Computed values

According to GW (G₀W₀@r2SCAN), beta-Ga2O3 (space group C2/m) (+2% uniaxial strain along [010]) has a calculated E_gap of 4.45 eV. As measured, unstrained Ga2O3 (C2/m) has a band gap of 4.9 eV (bulk).
At the r2SCAN meta-GGA level, WMoSi4 (space group P4/mmm) shows an atomic volume of 13.4 Å3/atom.
According to DFT (PBEsol), WTa3C4 (space group Amm2) has a bulk modulus B of 247 GPa.
At the r2SCAN meta-GGA level, intermetallic NbIrCo2 (space group P4/mmm) (+0.8% equibiaxial strain in (110)) shows a strain along the (110) plane normal of -0.468 %.
According to DFT (PBEsol), LaLuY2O6 (lanthanum lutetium yttrium oxide) (space group Pm) (+1% axial strain along [100] at fixed cross-section) has a static relative permittivity of 21.5.
At the r2SCAN meta-GGA level, intermetallic Au2AgZn (space group P4/mmm) (pressure: 12 GPa) shows a volume change of -7.199 %.
According to r2SCAN meta-GGA, YCuMnGe2 (space group I-4m2) has a calculated E_gap of 0.00 eV.
At the HSE06 hybrid DFT level, intermetallic YCuAl5 (space group P4/mmm) (remark: doubtful: it includes the strain energy of another functional's geometry) shows an enthalpy of formation of -0.30 eV per atom.
According to DFT (PBEsol), SrRu2S4O2 (space group C2) has an enthalpy of formation of -0.85 eV per atom.
According to optB88-vdW, tetragonal potassium metaniobate (uniaxial strain ε = -3% along [001]) (remark: doubtful) has a strain energy per atom of 6.901 meV per atom and a uniaxial stress (tension positive) of -5.820 GPa.
At the rVV10 level, V2Se (space group P4/nmm) shows a near-Fermi-level density of states (DOS, window half-width ≈ 0.4 eV) of 0.846 states/eV per atom.
According to LDA (VWN), intermetallic TaW3Nb2 (space group Cmm2) has a near-Fermi-level density of states (DOS, window half-width ≈ 0.2 eV) of 0.709 states/eV per atom.